r²SCAN molecular dynamics predicts that the recoil ejection of TiO from the surface of (100) surface of TiN, initially bare, where 8.4 N per nm² are each replaced by 2 O (kick along the outward normal to the group TiO as a whole with ligands that it shared with its neighbours, which has 1 Ti-N, 3 Ti-O and 2 O-Ti bonds to the surface and whose Ti lies 2.55 Å below the highest atom, 0.71 nm² cell at 0 K, one trajectory after a recoil of 12.57 eV) has a normal kinetic energy of TiO at 99.55 fs of 1.20 eV, a normal kinetic energy of TiO at 127.61 fs of 0.97 eV, a normal kinetic energy of TiO at 155.68 fs of 0.84 eV and a normal kinetic energy of TiO at 189.37 fs of 0.75 eV.